Co–Ir pair (neutral atoms, isolated), lowest potential curve found, separated-atom asymptote set to zero / scalar-relativistic PBE0 (remark: not checked against measurements) / interaction energy ΔE_int at 0.35 Å: 7421.4 eV / interaction energy ΔE_int at 0.4 Å: 5012.0 eV / interaction energy ΔE_int at 0.45 Å: 3504.6 eV / interaction energy ΔE_int at 0.5 Å: 2517.6 eV / interaction energy ΔE_int at 0.6 Å: 1346.6 eV / interaction energy ΔE_int at 0.7 Å: 728.4 eV